Computed values

V2FeNiSn2 (I-42d); MACE-MPA-0 (machine-learned potential); average volume per atom 16.7 A^3/atom
Ca6Pd5Ag (Cmmm); r2SCAN; average volume per atom 22.0 A^3/atom
Ta4Mo5 (Fmmm); r2SCAN; average volume per atom 16.6 A^3/atom
MgV2Rh3 (P4/mmm); PBEsol; average volume per atom 13.8 A^3/atom
InAl3As3Sb (P3m1); PBEsol; average volume per atom 25.6 A^3/atom
SrMgLaIn (P4mm); r2SCAN; average volume per atom 33.2 A^3/atom
Pt2NiAl3 (P4/mmm); r2SCAN; average volume per atom 13.5 A^3/atom
BaMgGaSn2 (I-4m2); PET-OMAD-S (machine-learned potential); average volume per atom 27.8 A^3/atom